Computed values

previously adsorbate-free (10-10) face of GaN loaded with 6.1 HBr per square nanometer, simulation cell with a 0.99 nm² cross-section parallel to the surface by r2SCAN+rVV10 (remark: from a provisional projection) => mean ICOHP of the intact back bonds to N before the modification (surface Ga bonded to 1 Br of the added atoms) -6.69 eV, mean ICOHP of the intact back bonds to N after the modification (surface Ga bonded to 1 Br of the added atoms) -5.43 eV